PBEsol + Kubo-Greenwood run on orthorhombic lutetium silicide LuSi (Cmcm), randomly placed Si atoms on Lu sites, 6.2 defects per 100 lattice sites, i.e. 12% of the Lu sublattice, static lattice, directionally averaged (remark: many defects may have changed form on relaxing) finished: residual (zero-temperature) resistivity = 117 uOhm cm, ρ_res/c (c = defect concentration) = 19 μΩ cm per % of sites
r2SCAN + Kubo-Greenwood on PBEsol geometries run on cubic Co-Al compound CoAl (Pm-3m), antisite disorder, order parameter η = 0.00 (η = 1 ordered, η = 0 random), parallel initial spins, ions fixed, isotropic average, Mott two-current model (channel conductivities added) (remark: not checked against measurements; spin mixing could raise it; the lattice partly rebuilt itself on relaxing; a cell changed shape, which a film might not allow; this functional tends to overestimate metals' moments) finished: residual (zero-temperature) resistivity = 130 uOhm cm
LDA + Kubo-Greenwood on PBEsol geometries run on cubic Ir (Fm-3m), randomly placed W atoms on Ir sites, N_defects/N_sites = 12.0/100, static ions, directional average (remark: spin-orbit coupling, which is left out, would probably raise it) finished: residual (zero-temperature) resistivity = 27.3 uOhm cm, ρ_res/c (c = defect concentration) = 2.3 μΩ cm per % of sites
LDA + Kubo-Greenwood on PBEsol geometries run on cubic Mo (Im-3m), randomly placed Mg atoms on Mo sites, N_defects/N_sites = 3.0/100, static ions, directional average finished: residual (zero-temperature) resistivity = 16.3 uOhm cm, ρ_res/c (c = defect concentration) = 5.4 μΩ cm per % of sites
LDA + Kubo-Greenwood on PBEsol geometries run on cubic tantalum carbide TaC (Fm-3m), randomly placed Mo atoms on Ta sites, 12.0 defects per 100 lattice sites, i.e. 24% of the Ta sublattice, static lattice, directionally averaged finished: residual (zero-temperature) resistivity = 67.2 uOhm cm, ρ_res/c (c = defect concentration) = 5.6 μΩ cm per % of sites
PBEsol + Kubo-Greenwood run on cubic cobalt silicide CoSi2 (Fm-3m), antisite disorder, order parameter η = 0.50 (η = 1 ordered, η = 0 random), parallel initial spins, ions fixed, isotropic average, Mott two-current model (channel conductivities added) (remark: not checked against measurements; spin mixing could raise it; the lattice partly rebuilt itself on relaxing; a cell changed shape, which a film might not allow; not fully relaxed) finished: residual (zero-temperature) resistivity = 190 uOhm cm
LDA + Kubo-Greenwood on PBEsol geometries run on W60Si15N25 (amorphous), melt-quench model, fixed atomic positions (remark: the same calculation in r2SCAN missed its lab check on glasses; quenched so fast that a real film may be bonded otherwise; a learned potential made the glass) finished: residual electrical resistivity ρ_res = 181 uOhm cm
r2SCAN + Kubo-Greenwood on PBEsol geometries run on cubic Cu (Fm-3m), randomly placed Ti atoms on Cu sites, N_defects/N_sites = 5.8/100, static ions, directional average finished: residual (zero-temperature) resistivity = 64.6 uOhm cm, ρ_res/c (c = defect concentration) = 11 μΩ cm per % of sites
r2SCAN + Kubo-Greenwood on PBEsol geometries run on cubic Ta (Im-3m), randomly placed Rh atoms on Ta sites, N_defects/N_sites = 12.0/100, static ions, directional average finished: residual (zero-temperature) resistivity = 34.7 uOhm cm, ρ_res/c (c = defect concentration) = 2.9 μΩ cm per % of sites
PBEsol + Kubo-Greenwood run on cubic Al (Fm-3m), randomly placed I atoms on Al sites, N_defects/N_sites = 5.8/100, static ions, directional average (remark: the lattice partly rebuilt itself on relaxing; a cell changed shape, which a film might not allow) finished: residual (zero-temperature) resistivity = 27.7 uOhm cm, ρ_res/c (c = defect concentration) = 4.8 μΩ cm per % of sites
PBEsol + Kubo-Greenwood run on cubic Ni-Al compound NiAl (Pm-3m), randomly placed Si atoms on Al sites, 11.8 defects per 100 lattice sites, i.e. 24% of the Al sublattice, static lattice, directionally averaged finished: residual (zero-temperature) resistivity = 7.6 uOhm cm, ρ_res/c (c = defect concentration) = 0.64 μΩ cm per % of sites
r2SCAN + Kubo-Greenwood on PBEsol geometries run on TiSi2 (Fddd), randomly placed F atoms on Si sites, 2.9 per 100 lattice sites, or 4% of the Si sites, atoms at rest, averaged over directions finished: residual (zero-temperature) resistivity = 82.6 uOhm cm, ρ_res/c (c = defect concentration) = 29 μΩ cm per % of sites